{"formula": "C14H15NO4", "sg": "P-1, no. 2", "xc": "r²SCAN + SOC", "r2SCAN+SOC band gap [eV]": 2.27}
{"formula": "barium calcium zinc germanide Ba2CaZn3Ge4", "sg": "P-4m2, no. 115", "xc": "r2SCAN meta-GGA", "number of electrons in occupied 5p states per Ba atom": 6.0, "mean energy of the filled barium 5p states measured from the Fermi level [eV]": -13.35, "number of electrons in occupied 3d states per Zn atom": 10, "mean energy of the filled zinc 3d states measured from the Fermi level [eV]": -7.19, "number of electrons in occupied 4s states per Ge atom": 1.7, "mean energy of the filled germanium 4s states measured from the Fermi level [eV]": -7.85}
{"formula": "TiRhPd2", "sg": "P4/mmm", "xc": "r2SCAN meta-GGA", "11 component of the elastic stiffness tensor in Voigt notation [GPa]": 308, "12 component of the elastic stiffness tensor in Voigt notation [GPa]": 174, "13 component of the elastic stiffness tensor in Voigt notation [GPa]": 166, "33 component of the elastic stiffness tensor in Voigt notation [GPa]": 310, "44 component of the elastic stiffness tensor in Voigt notation [GPa]": 123, "66 component of the elastic stiffness tensor in Voigt notation [GPa]": 126}
{"formula": "TiMnCo2Ir2Al2", "sg": "P-4m2", "xc": "r2SCAN meta-GGA", "11 component of the elastic stiffness tensor in Voigt notation [GPa]": 369, "12 component of the elastic stiffness tensor in Voigt notation [GPa]": 88.4, "13 component of the elastic stiffness tensor in Voigt notation [GPa]": 162, "33 component of the elastic stiffness tensor in Voigt notation [GPa]": 297, "44 component of the elastic stiffness tensor in Voigt notation [GPa]": 146, "66 component of the elastic stiffness tensor in Voigt notation [GPa]": 70.4}
{"formula": "Ti5Ga3", "sg": "I4/mcm", "xc": "r2SCAN meta-GGA", "net magnetization [μ_B/atom]": 0.0}
{"formula": "VFe14Zn", "sg": "Cmmm", "xc": "r²SCAN + SOC", "μ_orb of V (spins ∥ c) [Bohr magnetons]": -0.025, "orbital moment μL of V for b-axis magnetisation [Bohr magnetons]": -0.025}
{"formula": "YFe4In", "sg": "F-43m", "xc": "r2SCAN meta-GGA", "zz component of the Y electric-field-gradient tensor in its principal axis system [×10²¹ V/m²]": 0.00, "zz component of the Fe electric-field-gradient tensor in its principal axis system [×10²¹ V/m²]": -7.55, "electric field gradient asymmetry η at the iron nucleus": 0.00, "zz component of the In electric-field-gradient tensor in its principal axis system [×10²¹ V/m²]": 0.00}
{"formula": "rubidium beryllium gallium bromide RbBeGaBr4", "sg": "P21/m, no. 11", "xc": "r²SCAN+rVV10", "modulus of the beryllium nuclear quadrupole coupling e²Qq/h [MHz]": 0.092, "highest Be NQR frequency [MHz]": 0.051, "zz component of the Ga electric-field-gradient tensor in its principal axis system [×10²¹ V/m²]": 2.62, "electric field gradient asymmetry η at the gallium nucleus": 0.20, "modulus of the gallium nuclear quadrupole coupling e²Qq/h [MHz]": 10.8, "highest Ga NQR frequency [MHz]": 5.44}